Calculated properties

compound	symmetry	functional	remark	K/G	longitudinal sound velocity [km/s]	transverse acoustic velocity [km/s]	mean sound velocity v<sub>m</sub> [km/s]	Debye temperature [K]	κ<sub>min</sub> [W m-1 K-1]
orthorhombic LaNi<sub>4</sub>Pd	Cmmm	r2SCAN	metallic, and in good metals electrons carry most of the heat	2.39	5.01	2.60	2.91	352	0.94